First-principles data

formula & case & functional & remark & infrared intensity I_⊥ (per cell, field perpendicular to the surface plane) [km/mol] \\
\hline
α-cristobalite SiO2(101) with 4.9 single silanols per nm² & band of the torsion of OH bonded to Si (mixed with the bend of SiH bonded to two N and O; the lower in wavenumber of 2 such; one mode per cell) at the reacting site after the step Hf-O-H* + SiH(NMe2)3 → Hf-O-SiH(NMe2)2* + HNMe2 (earlier: HfCl4 binds at O-H and loses Cl as HCl, then H2O replaces the grafted group's Cl with OH, releasing HCl (three times)), 1.6 nm² cell & rev-vdW-DF2 & not checked against measurements; the product may have lower forms & 3.9 \\